First-principles data

Calculations on Si substituting for P in a sheet of Fe2PCl (25% Si) with DFT-LDA (remark: doubtful: differences from other cells or methods may come from unequal k-meshes, smearings or other settings) yield a M_tot per cell of 16.25 μ_B and a maximum local spin moment of 1.989 μ_B.
With vdW-DF-cx, we obtain for Sb substituting for Se in CdZn3S3Se [Cm] (under +1.6% of biaxial strain in the (001) plane (on the ordered crystal's own axes), 1 in 4) (remark: doubtful) a M_tot per cell of 0.110 μ_B and a maximum local spin moment of 0.053 μ_B.